An In atom (bonded to 5 O and 1 H; to 6 O without the defect; 2.05 Å from the defect) at an O vacancy holding one H (charge +1; as H on metal; the missing O was bonded to 2 In and 2 Ga; nearest metals Ga at 1.6 Å, In at 2.2 Å, In at 2.3 Å, Ga at 2.6 Å and Ga at 3.6 Å) in amorphous In-Ga oxide (In:Ga = 1:1) was studied in LAK on r2SCAN geometries (remark: such values missed their lab check, which had only other elements; a learned potential made the glass), where its ¹¹⁵In nuclear quadrupole coupling constant (C_Q) equals -242 MHz.
Within harmonic transition-state theory on r2SCAN+rVV10//rev-vdW-DF2, the SiH(CH3)3* → Si(CH3)3* + H* step on the (0001) facet of Ru precovered with 1.3 hfac per nm² (1.59 nm² cell, hfac: hexafluoroacetylacetonate) (remark: the same calculation in rev-vdW-DF2 missed its lab check on clean surfaces' barriers; any barrier to entering the layer is left out; no saddle was found on the path; may be too fast, as any rise to the separated fragments isn't counted) is found to have a log10 of the reactive sticking probability at 300 °C, assuming no blocking by the layer of 0.0.
Within RPBE//r2SCAN+rVV10, the ligand transfer F* + SiHCl(CH3)2 → H* + SiFCl(CH3)2, which hands H to a top Hf atom (originally bonded to 5 F and 3 O) on m-HfO2(-111) fluorinated to 18.3 F per nm² (cell area 1.31 nm²) (remark: not checked against measurements; the starting site has a lower form; the surface is metastable, as it has a lower form) is found to have a reactant adsorption energy before reaction (negative means binding) of 0.45 eV, an E(adsorbed products) − E(separated reactants) of 1.18 eV and an overall reaction energy for the lowest-energy surface structure found, separated reactants to separated products of 0.01 eV.
The O atom (of those within 4 Å) whose 1s level changes most at an O vacancy (charge +2) in amorphous InGaZnO4 was studied in LAK with a full core hole on r2SCAN geometries (remark: such values missed their lab check; a learned potential made the glass; some sites include a lasting rearrangement of the glass), where its arithmetic mean of the oxygen K-edge onsets of 71 sites (defined at 0.25 Mb, 1 eV spectral broadening, energy axis calibrated with the measured ZnO peak) equals 531.80 eV, its minimum O K-edge absorption onset over 71 sites (cross-section threshold 0.25 Mb, 1 eV broadening, calibrated to the measured ZnO peak) equals 530.73 eV, its maximum O K-edge absorption onset over 71 sites (cross-section threshold 0.25 Mb, 1 eV broadening, calibrated to the measured ZnO peak) equals 532.83 eV, its 1σ spread in the O K-edge onset energy across 71 sites equals 0.45 eV and its O K-edge absorption onset averaged over the 5 sites bonded to 2 In and 1 Ga (0.25 Mb threshold, 1 eV broadening, calibrated to the measured ZnO peak) equals 531.32 eV.